Calculated properties

r²SCAN ΔSCF on r²SCAN+rVV10 geometries run on clean (100)-oriented ZrN surface, surface Zr atom (bonded to 6 N; 2.3 Å below the surface's top heavy atom; one of 13 alike) (remark: its lab check passed, but had no case like this) finished: ΔBE(Zr 3d5/2) vs. the substrate peak = -0.17 eV, initial-state component of the Zr 3d5/2 binding energy shift with respect to the substrate line = -0.09 eV, Zr 3d5/2 final-state shift vs. the substrate line = -0.08 eV